| crystal | symmetry | system | method | remark | ΔE_sub [eV] |
|---|---|---|---|---|---|
| A15 Ti3Pd | - | Nb substitutional on Ti (Nb_{Ti}), 1 in 24 | BEEF-vdW | doubtful: it includes the strain energy of another functional's geometry | 0.10 |
| Au2 Nb3 | I4/mmm, no. 139 | Sb substitutional on Au (Sb_{Au}), 1 in 10 | optB88-vdW | doubtful: it includes the strain energy of another functional's geometry | 0.97 |
| kawazulite (Bi2Te2Se) | - | I substitutional on Te (I_{Te}), 1 in 14 | HSE06+D3(BJ) | - | -0.03 |
| Ag2 Au1 | I4/mmm, no. 139 | Cu substitutional on Ag (Cu_{Ag}), 1 in 18 | r2SCAN meta-GGA | - | 0.35 |
| CdC2O4 | P21/c | Ge substituting for C, 1 in 8 | r2SCAN meta-GGA | - | 0.92 |
| S2 Se2 Sn1 Ti1 | Imm2, no. 44 | Sb substitutional on Ti (Sb_{Ti}), 1 in 6 | r2SCAN+rVV10 | - | 3.33 |
| Li3TaSSe3 | R3m | As substituting for Se, 1 in 12 | MACE-MPA-0+D3(BJ) (machine-learned potential) | - | 2.30 |
| Pt5Pd3 | R-3m | Au substituting for Pd, 1 in 12 | DFT (PBEsol) | - | 0.21 |